Computed values

wurtzite indium antimonide(10-10) surface, 15.9 Å thick film | PBE | electron affinity 4.14 eV [measured: InSb (zincblende, F-43m): electron affinity 4.6 eV (300 K)]
KS2Sb(001) surface in C2/c, 11.7 Å thick film | LDA | electron affinity 3.84 eV